Simulation summary

DFT (r2SCAN) gives Ca6ZrO8 in Fm-3m a shear modulus of 73 GPa and a Young's modulus of 179 GPa.